DFT results

According to phonons at Γ and the response to a field (r2SCAN+rVV10), BaSe2 (space group C222_1) (temperature: 600, bands: hse06, carriers: electrons, doping: 19) has a relative permittivity ε_r (static, AMSET input) of 10.8 and an effective phonon energy for polar optical scattering of 16 meV.

According to phonons at Γ and the response to a field (r2SCAN), AlSbTe (space group Pnma) (temperature: 600, bands: hse06, carriers: electrons, doping: 19) has a relative permittivity ε_r (static, AMSET input) of 11.3 and an effective phonon energy for polar optical scattering of 33 meV.

At the phonons at Γ and the response to a field (r2SCAN) level, KTiTaO5 (space group Pnma) (temperature: 300, bands: hse06, carriers: holes, doping: 19) shows a relative permittivity ε_r (static, AMSET input) of 19.1 and an effective phonon energy for polar optical scattering of 53 meV.

At the phonons at Γ and the response to a field (r2SCAN) level, Cu3TaTe2Se2 (space group Cmm2) (temperature: 900, bands: hse06, carriers: electrons, doping: 19) shows a relative permittivity ε_r (static, AMSET input) of 7.8 and an effective phonon energy for polar optical scattering of 24 meV.